DFT results

[Ba(H₂SiO₄)(H₂O)₈](aq), capped square antiprismatic, singlet, ligand bound by 1 O, protonated at O ×2; ligand, in any protonation state: silicate by ωB97M-V/SMD//B3LYP-D4 with 12 explicit outer waters → total charge on the outer waters from IAO population analysis -0.10 e
Ru(0001), with a quarter layer of O in hcp hollows (2×2), band of the Ru-O stretch of O bonded to three Ru and Ti (the lower in wavenumber of 2 such; 2 modes per cell) at the reacting site after the step Ti(NMe2)4 → Ti(NMe2)3* + NMe2*, 1.0 nm² cell by r2SCAN+rVV10 (remark: not checked against measurements; the product may have lower forms) → IIR per cell (E ⊥ surface) 0.7 km/mol
amorphous indium-gallium oxide (1:2 In:Ga), O atom (bonded to 3 Ga; 3.96 Å from the defect) at interstitial H (charge -1; as a hydroxyl; nearest metals Ga at 2.4 Å, Ga at 2.4 Å, Ga at 2.5 Å, Ga at 2.7 Å and In at 2.9 Å) by LAK on r2SCAN geometries (remark: such values missed their lab check; a learned potential made the glass; metals trap two of the electrons, and in HSE06 such forms are almost never as stable as charge +1; includes a lasting rearrangement of the glass) → electric quadrupole coupling constant C_Q of the O-17 nucleus 6.08 MHz
β-gallia (C2/m, no. 12), Li-S pair (Li(Ga)–S(O)), charge +1, spin 1/2, on the Ga site with 4 O at a mean 1.84 Å and the O site with 3 Ga at a mean 1.91 Å, about C1 symmetry, nucleus: S with 1 O at 1.59 Å, 1 Ga at 2.38 Å and 1 Li at 2.47 Å, part of the defect and with the most spin by DD-PBE0 on HSE06 geometries (remark: this charge is never the stable one) → CQ(³³S) 47.2 MHz, net unpaired spin inside the atomic Voronoi polyhedron 0.666 electrons
H-terminated Ge(111) with one H per top-layer Ge atom, reaction Ge-H* + TiCl4 → Ge-TiCl3* + HCl (ligand exchange on a hydrogen-ended surface), 1.25 nm² cell by RPBE//r2SCAN+rVV10 (remark: not checked against measurements) → ΔE_ads before reaction (negative if bound) 0.20 eV, reaction energy ΔE, separated reactants → separated products 1.36 eV, ΔE_rxn from the separated reactants to the adsorbed products, prior to desorption 1.44 eV, E_des (product) -0.09 eV
amorphous In-Ga-Zn oxide (In:Ga:Zn = 2:1:3), In atom (with a share of the trapped electrons; neighbours O at 2.17, 2.31, 2.37 and 2.47 Å; nearest metal Zn at 3.21 Å; 1.79 Å from the defect) at an O vacancy with one H 2.6 Å away (charge -1; as H on metal; the missing O was bonded to 3 In and 1 Zn; the metals nearest to the vacant site are In at 1.8 Å, Zn at 2.3 Å, In at 2.3 Å, In at 2.6 Å and Zn at 2.8 Å) by HSE06 on r2SCAN geometries (remark: such values missed their lab check, which had only other elements; a learned potential made the glass; it may ionize in a larger cell; metals trap two of the electrons, and in HSE06 such forms are almost never as stable as charge +1) → ¹¹⁵In quadrupolar coupling constant C_Q -318 MHz, ηQ 0.17
pristine copper (111) substrate, C atom (bonded to 3 C and As) of intact adsorbed AsH2(tBu), coverage 1.14 per nm² by r2SCAN on r2SCAN+rVV10 geometries (remark: the hole is probably overscreened in this small cell) → Bader atomic charge q(C) in the core-hole final state, hole charge counted -1.06 e, increase in the adsorbate's Bader electron population with the core hole (an overestimate of the charge transfer) 0.59
hydroxylated anatase TiO₂(001) at a terminal OH coverage of 4.7 nm⁻², surface Ti atom (bonded to 5 O, and to N of the adsorbate; 1.6 Å below the adsorbate-free surface's top heavy atom) beside intact adsorbed HNMe2, coverage 0.78 per nm² by PBEsol ΔSCF on r2SCAN+rVV10 geometries (remark: the real surface's full reconstruction is left out; its calibration, in a metal, may not carry over; at best metastable, as a reacted form is lower; less sure for a transition metal in a compound) → Ti 2p3/2 BE (vs. E_vac of the adsorbate-free surface, one-point calibration to experiment) 462.91 eV
amorphous Ga-Zn oxide (Ga:Zn = 5:1), Ga atom (bonded to 4 O and 1 H; to 5 O without the defect; 2.08 Å from the defect) at an O vacancy holding two H (charge +2; as one H on metal and a hydroxyl; the missing O was bonded to 2 Ga and 1 Zn; nearest metals Ga at 1.8 Å, Ga at 2.1 Å, Zn at 2.5 Å, Ga at 2.9 Å and Ga at 3.1 Å) by DFT (r2SCAN) (remark: such values missed their lab check; a learned potential made the glass; the sign means little, as η is near 1) → gallium-71 quadrupolar coupling C_Q -18.1 MHz, ηQ 0.97
reaction Al(iPr-amd)(CH3)2* → Al(CH3)2* + iPr-amd* on Al/Cu-terminated η2-CuAl(001) (axes b < c < a), iPr-amd: N,N'-diisopropylacetamidinate by rev-vdW-DF2 → transition-state Al–N bond length for the bond being broken 2.48 Å, magnitude of the imaginary frequency at the transition state in the rigid-slab approximation 59 cm⁻¹, q_ads(TS), net Bader charge -0.50 e, ΔZPE‡ (forward) 0.02 eV
single Zn adatom on α-quartz SiO2(0001) with 9.7 geminal silanols per nm² by r2SCAN+rVV10 (remark: this method missed its lab check on metal adatoms; the adatom is only metastable, as it can react with the surface) → adatom binding energy relative to the free atom (negative = bound) -0.147 eV
hydroxylated wurtzite ZnO(0001), with 5.6 bridging OH per nm², Ta atom (in Cl4Ta; bonded to 4 Cl, and to 2 O of the surface) of reacted TaCl5 (split into Cl4Ta (on O and Zn) and Cl (on Zn)), coverage 0.92 per nm² by r2SCAN+rVV10 (remark: the slab has an unscreened polarization field; other products may be lower) → shortest Ta–Cl bond length 2.31 Å, longest Ta–Cl bond length 2.68 Å, d_min(Ta_ads–O_surf) 1.81 Å, length of the longest bond from tantalum to surface oxygen 2.04 Å, z coordinate relative to the highest non-hydrogen atom of the slab without adsorbate 1.9 Å